Calculated properties

Q: What does BEEF-vdW on rev-vdW-DF2 geometries give for an ordered monolayer of the thiol C18H38S (R-SH → RS* + H*, R = octadecyl, H* on a surface anion) on TiO2(101) (anatase, clean surface) (1-molecule cell, 2.58 molecules/nm²) (remark: this kind of calculation missed its lab check; such changes were mostly too negative; protons moved, so the layer isn't quite the equation's product)?
A: The change in work function on coating (the step in the vacuum level, with no band bending) is -1.30 eV.

Task: estimate the optB88-vdW//rev-vdW-DF2 result for the elementary step CH3NHCHCH2* + * → CH3NHCCH2* + H* on Rh(111) (remark: the same calculation in rev-vdW-DF2 missed its lab check).
Answer: activation barrier from the adsorbed reactant 0.69 eV and energy of the transition state relative to the gas-phase reactant -1.26 eV

Task: estimate the RPBE result for SiH3Cl adsorbate on the clean (111) surface of iridium (coverage 0.98 per nm², reacted: split into SiCl (on Ir) and 3 × H (on Ir), 3 Si-H bonds opened).
Answer: shortest bond from adsorbate Si to surface Ir 2.30 Å

Q: What does RPBE ΔSCF on r²SCAN+rVV10 geometries give for an O atom (bonded to C, and to Mo of the surface; accepting an H bond from O) of intact adsorbed acetylacetone (enol) on bare Mo(110) slab (areal coverage of 0.89 per square nanometer) (remark: its lab check passed, but had no case like this)?
A: The core-level O 1s binding energy (from the Fermi level, calibrated to one measured line) is 531.17 eV.

Task: estimate the HSE06 + Boltzmann transport with a constant mean free path result for La4Pb3 [I-43d] (r2SCAN structure) (remark: the same calculation in r2SCAN missed its lab check; its Fermi surface is small, so slight doping could change this greatly; it has a gap, or nearly one, in some functional, so may be no metal; the mean Hall coefficient's sign depends on the scattering that is assumed).
Answer: ordinary weak-field Hall coefficient at 295 K (negative if electron-like) -300 ×10⁻¹⁰ m³/C

Q: What does r²SCAN+rVV10 give for 1-methoxy-2-methyl-2-propanol adsorbed on bare Cu(111) (molecular adsorption, coverage 1.14 nm⁻²) (remark: this method missed its lab check)?
A: The adsorption energy (negative if bound) is -0.92 eV.

Q: What does scalar-relativistic MP2 give for a free pair of neutral tin and osmium atoms (ΔE = E_pair − ΣE_atom, lowest electronic state identified) (remark: not checked against measurements; lacks spin-orbit coupling, which matters here)?
A: The interaction energy (1.8 Å apart) is 6.232 eV, the interaction energy (2 Å apart) is -0.117 eV and the interaction energy (2.2 Å apart) is -2.240 eV.

Task: estimate the r2SCAN result for Si substituting for As at an intrinsic stacking fault (ISF) on (111) in AlAs (aluminum arsenide) [F-43m] (defect charge of -1).
Answer: Bader charge of Si (on the site nearest the fault plane) -2.41 e, distance from Si to its nearest atom (on the site nearest the fault plane) 2.402 Å, Bader charge of Si (far from the fault) -2.41 e and distance from Si to its nearest atom (far from the fault) 2.4 Å

Q: What does ωB97X-D3(BJ) give for gaseous ReO2Br⁻ (doublet, anion of: bromodioxorhenium)?
A: The harmonic wavenumber (mode 1 of 6 in ascending order) is 132 cm-1, the harmonic wavenumber (mode 2 of 6 in ascending order) is 161 cm-1, the harmonic wavenumber (mode 3 of 6 in ascending order) is 222 cm-1, the harmonic wavenumber (mode 4 of 6 in ascending order) is 320 cm-1, the harmonic wavenumber (mode 5 of 6 in ascending order) is 940 cm-1 and the harmonic wavenumber (mode 6 of 6 in ascending order) is 1033 cm-1.

Task: estimate the HSE06 result for C on Ga's site in zinc-blende GaAs [F-43m] (remark: this method missed its lab check on levels).
Answer: emission width at 300 K (hole capture at charge 0) 0.24 eV

Task: estimate the DD-r²SCAN result for C substituting for N in wurtzite AlN [P6_3mc] (overall spin moment 1 μB when the defect charge is 0, 0 μB when it is -1) (remark: this level is far from its measurements; from an extrapolated curve; such barriers missed their lab check, and real ones can be far lower).
Answer: classical capture barrier from the configuration-coordinate curves (hole capture at charge -1) 0.75 eV

Task: estimate the r²SCAN+rVV10 result for wurtzite AlN with Mg on 16.7% of the cation sites and Hf on 16.7% of the cation sites ((0001) film at -3% biaxial strain, one quasi-random Al32Mg8Hf8N48 cell).
Answer: mean Born effective charge of N (perpendicular to c) -2.63 e and mean Born effective charge of N (along c) -2.77 e

Task: estimate the r²SCAN+rVV10 result for the band of the skeletal bend at C bonded to two C and N (mixed with the bend of CH bonded to two C; the highest in wavenumber of 4 such; one mode per cell) at the reacting site after the step OH* + aniline → NHPh* + H2O on hydroxylated (-111)-oriented monoclinic HfO2 surface with 2.3 × 10¹⁴ terminal and 2.3 × 10¹⁴ bridging OH per cm² (1.3 nm² per periodic cell) (remark: such values missed their lab check in r2SCAN+rVV10; the product may have lower forms).
Answer: harmonic wavenumber 775 cm-1

Q: What does LAK with a full core hole on r²SCAN geometries give for an O atom (neighbours Ga at 1.89 Å (which has 4 O), Zn at 1.91 Å (5 O), In at 2.11 Å (5 O), In at 2.29 Å (5 O)) in amorphous 3:1:1 indium-gallium-zinc oxide (quenched sample no. 4, free of defects, convolved with a 1 eV broadening function, energies calibrated on the observed peak of ZnO) (remark: not checked against measurements; a learned potential made the glass)?
A: The peak cross-section of the O K-edge absorption (the only peak) is 1.28 Mb.

Task: estimate the r²SCAN molecular dynamics result for one impact of a neutral 15 eV Ar atom on rearranged form of amorphous Si3N4 with NH2 and NH (incident along the normal, on a line that passes 1.12 Å from N 4.2 Å below the top and 0.41 Å from Si 5.2 Å below the top, slab at 0 K, depths below the host's highest atom, negative above it) (remark: the total energy wasn't well conserved; one trajectory, not a mean; a learned potential made the glass).
Answer: gain in potential energy (at 47.8 fs) 4.67 eV, gain in potential energy (at 50.8 fs) 5.51 eV, gain in potential energy (at 95.8 fs) 7.77 eV, gain in potential energy (at 157.3 fs) 6.57 eV, gain in potential energy (at 194.8 fs) 5.02 eV and gain in potential energy (at 245.8 fs) 3.45 eV

Task: estimate the r2SCAN result for a Zn atom (bonded to 4 O; 3.66 Å from the defect) at an O vacancy holding one H (charge +1; as H on metal; the missing O was bonded to 4 Zn; nearest metals Zn at 2.0 Å, Zn at 2.1 Å, Zn at 2.2 Å, Zn at 2.6 Å and Zn at 3.6 Å) in amorphous indium zinc oxide with an atomic In:Zn ratio of 1:5 (remark: such values missed their lab check; a learned potential made the glass; includes a lasting rearrangement of the glass).
Answer: quadrupole coupling C_Q of ⁶⁷Zn 23.9 MHz and field-gradient asymmetry η 0.59

Task: estimate the r²SCAN+rVV10 result for acetone adsorbed on bare Ru(0001) (molecular adsorption, coverage 0.99 nm⁻²) (remark: this method missed its lab check).
Answer: adsorption energy (negative if bound) -1.29 eV

Q: What does r²SCAN+rVV10 give for Br-substituted m-ZrO2(-111), initially bare, with 6.8 O per nm² removed and 2 Br added for each (1.33 nm² slab cell) (remark: a rebuilt layer, which a real surface needn't reach)?
A: The highest occupied level of the slab (relative to vacuum) is -7.21 eV and the lowest unoccupied level of the slab (relative to vacuum) is -4.34 eV.

Task: estimate the PBEsol result for Zr-doped SrTiO3 perovskite (1 Zr replacing Ti per 4 f.u.) ((001) layer biaxially strained by -2%, P4 space group) (remark: not checked against measurements; for one orientation of the dopants).
Answer: lowest zone-center optical phonon (20-atom cell, no LO-TO splitting) 61 cm-1 and highest zone-center optical phonon (20-atom cell, no LO-TO splitting) 828 cm-1

Task: estimate the r2SCAN result for an O atom (bonded to 4 In; 3.51 Å from the defect) at an O vacancy (charge 0; the missing O was bonded to 2 In and 1 Ga; nearest metals In at 1.7 Å, In at 1.7 Å, Ga at 2.6 Å, Ga at 3.1 Å and Ga at 3.3 Å) in amorphous In-Ga oxide (In:Ga = 2:1) (remark: not checked against measurements; a learned potential made the glass; it may ionize in a larger cell; with the core hole its sign may differ).
Answer: initial-state O 1s binding-energy shift (relative to its element's mean in the defect-free film) -0.29 eV and initial-state O 1s binding-energy shift (relative to the same atom without the defect) -0.39 eV

Q: What does LAK on r²SCAN geometries give for an In atom (bonded to 6 O; 2.67 Å from the defect) at an O vacancy holding two H (charge 0; as two H on metals; the missing O was bonded to 2 In, 1 Ga and 1 Zn; nearest metals Ga at 1.8 Å, In at 2.2 Å, In at 2.3 Å, Zn at 2.3 Å and In at 3.6 Å) in amorphous InGaZnO4 generated with a cooling rate of 270 K/ps (remark: such values missed their lab check, which had only other elements; a learned potential made the glass)?
A: The quadrupole coupling C_Q of ¹¹⁵In is -373 MHz.

Task: estimate the PBE0-D3(BJ) on r²SCAN+rVV10 geometries result for an amorphous Y2O3 network (over 5 supercells of 105 atoms each) (remark: a learned potential made the glass).
Answer: theoretical median gap at Γ with tail states 5.94 eV

Task: estimate the transition-state theory on r²SCAN+rVV10 result for the reaction Si-N + HCl → Si-Cl + H-N of one molecule with one Si-N bond in Si40O40N18C10H14 model of amorphous SiOCN with 11 at.% hydrogen (one site selected as typical, initial bond length 1.72 Å, attacked Si linked to 2 O and 2 N, leaving-group N to 3 Si at 122° and 127° to the bond being broken) (remark: not checked against measurements; the glass is a bond-switching model; may be several orders of magnitude too high; the attacked bond doesn't fully break; no tunnelling or back reaction).
Answer: log10 of the rate constant in s⁻¹ (once the molecule is beside the bond, 25 °C) -1.6 and log10 of the rate per bond in s⁻¹ (in equilibrium with the gas at 1 bar, 25 °C) -18.7

Task: estimate the rev-vdW-DF2//r²SCAN+rVV10 result for the reaction AlMe2(OiPr) → AlC4H10O* + CH3* (AlMe2(OiPr) = isopropoxodimethylaluminium) at a full inhibitor layer of acetic acid (bound by AcOH → C2H3O2* + ½ H2; 7.4 per nm²) on W(110) (clean surface) (in-plane cell area 1.48 nm²) (remark: not checked against measurements; from a constrained structure, not a true saddle).
Answer: transition-state energy (relative to the separated reactants) 6.32 eV, activation barrier (from the adsorbed state) 7.58 eV and shift of the transition-state energy by the inhibitor (inhibited less uninhibited surface, each at its best site) 8.87 eV

Q: What does r2SCAN give for Pca2₁ Hf0.5Zr0.5O2 with 3.12% Ge on the cation sites (stress-free, single Zr16Hf15GeO64 special quasirandom structure, collective polarization reversal through the Pbcm intermediate with oxygen crossing the cation planes) (remark: the same calculation in r2SCAN+rVV10 missed its lab check; real films switch at far lower fields)?
A: The intrinsic coercive field from the path's steepest slope (forward) is 16.7 MV/cm and the intrinsic coercive field from the path's steepest slope (backward) is 16.9 MV/cm.

Q: What does r²SCAN+rVV10 give for lone sodium atom on a free-standing one-layer 1H-WS2 membrane with a top-side S vacancy dimer (adsorbed state reached from the upper face, periodic substrate layer of 79 atoms)?
A: The highest filled level relative to the vacuum (on the atom's side) is -4.54 eV and the lowest empty level relative to the vacuum (on the atom's side) is -4.11 eV.

Q: What does ωB97X-D3(BJ) give for the gas-phase reaction Mo(CO)5 + Si(OH)2(OSiH3)2 → MoH(OSi(OH)(OSiH3)2)(CO)5 (second reactant: a molecular model of a geminal silanol; surface modeled: silica)?
A: The reaction entropy at 298 K and 1 bar is -194.6 J/(mol K) and the zero-point contribution to the reaction enthalpy is -4.4 kJ/mol.

Q: What does ωB97M-V/SMD//B3LYP-D4 with no outer waters give for [Ce(C2O4)(OH)(H2O)4](aq) (distorted capped trigonal prismatic, doublet, ligand bound by 2 carboxyl O; ligand, in any protonation state: oxalate) (remark: a structure keeps a stray imaginary mode)?
A: The intrinsic atomic orbital charge on Ce is 1.43 e, the intrinsic atomic orbital charge on the oxalate ligand is -1.50 e, the mean intrinsic atomic orbital charge per water ligand is 0.15 e, the intrinsic atomic orbital charge on the hydroxide ligand is -0.51 e, the intrinsic atomic orbital charge on the most positive H is 0.428 e and the spin population on Ce is 1.01.

Task: estimate the LC-ωPBE-D3(BJ)/SMD//B3LYP-D4 result for the aqueous cleavage of the Hf-O bond of Hf(OH)3-OY(OH)2(H2O) (a cluster model of doped or mixed HfO2) by HF (3 additional explicit water molecules, 1 M etchant, pathway in which the metal first binds the incoming group) (remark: this method missed its lab check; includes the metal's uptake of water; the metal may hold too few waters; forms with a further bridge, which can be much lower, were left out).
Answer: Gibbs energy of the reactant complex relative to the separated reactants (25 °C) -107.9 kJ/mol, Gibbs energy of the first transition state relative to the separated reactants (Hf-F forms, 25 °C) -85.2 kJ/mol, Gibbs energy of the intermediate relative to the separated reactants (with the bond whole and a new group other than water on the metal, 25 °C) -153.7 kJ/mol, Gibbs energy of the second transition state relative to the separated reactants (Hf-O breaks, 25 °C) -90.8 kJ/mol and Gibbs energy of the product complex relative to the separated reactants (25 °C) -117.5 kJ/mol

Task: estimate the r²SCAN+rVV10 with HSE06 band edges result for Sn substituting for Ge in cristobalite-like GeSe2 [I-42d] (under the most favourable growth conditions for the dopant, Δμ_Sn = -0.58 eV and Δμ_Ge = -0.15 eV relative to the elemental phases) (remark: not checked against measurements).
Answer: formation energy with Fermi level at valence band top (charge +2) 1.20 eV, formation energy with Fermi level at valence band top (charge 0) 0.26 eV, formation energy with Fermi level at valence band top (charge -1) 2.46 eV, formation energy with Fermi level at valence band top (charge -2) 4.28 eV and formation energy with Fermi level in mid gap 0.26 eV

Task: estimate the r2SCAN result for Pca2₁ ZrO2 with 6.25% Ge on the cation sites (film orientation (111), 0% biaxial strain, single quasi-random Zr30Ge2O64 supercell, lowest unconstrained path located for switching 32 formula units) (remark: not checked against measurements; the path passes a structure below both polar states).
Answer: switching barrier 5.9 meV per formula unit

Task: estimate the r2SCAN result for slip by 1/6[11-2] on (111) in Cu3Au [Pm-3m] (between atomic planes 2.16 Å apart).
Answer: slip vector length 1.524 Å